1. Cu2Hg2O5 [I41/a]: r²SCAN+rVV10 ΔEf -0.44 eV atom⁻¹
2. ordered W0.5Mo1.5N3 [C2/m]: r²SCAN ΔEf -0.56 eV atom⁻¹
3. YMo2N5 [Pbam]: r²SCAN ΔEf -0.70 eV atom⁻¹
4. Ag2PtMoTe6 [P3m1]: r²SCAN+rVV10 ΔEf -0.10 eV atom⁻¹